Calculated properties

Au$_4$Cr [C2/m], +4.5% biaxial strain in the (001) plane | PBEsol+DMFT | largest long-lived d-shell local moment in the paramagnetic state 4.402 μ_B | max. d-shell μ$_{inst}$ 4.476 μ_B